Simulation summary

Formula & Symmetry & System & Functional & Result \\
\hline
monoclinic Ca$_2$IrTaO$_6$ & P2$_1$/c & partner: Ag(111) & DFT (r2SCAN) & adhesion work on the Ag(111) surface (r2SCAN meta-GGA) 0.76 J m⁻² \\
cubic calcium nitride hydride & Fd-3m & partner: Ag(111) & DFT (r2SCAN) & adhesion work on the Ag(111) surface (r2SCAN meta-GGA) 0.78 J m⁻²; wetting ratio W$_{ad}$/2γ with Ag(111) (r²SCAN) 0.43; interfacial energy with Ag(111) (r2SCAN) 0.80 J m⁻² \\
monoclinic PbYTaO$_6$ & P2$_1$/c & partner: Ag(111) & DFT (r2SCAN) & adhesion work on the Ag(111) surface (r2SCAN meta-GGA) 1.59 J m⁻² \\
orthorhombic Ca$_2$MgP$_2$ & Cmc2$_1$ & - & DFT (r2SCAN) & adhesion work on the Ag(111) surface (r2SCAN meta-GGA) 0.74 J m⁻²; interfacial energy with Ag(111) (r2SCAN) 0.99 J m⁻²; wetting ratio W$_{ad}$/2γ with Ag(111) (r²SCAN) 0.41 \\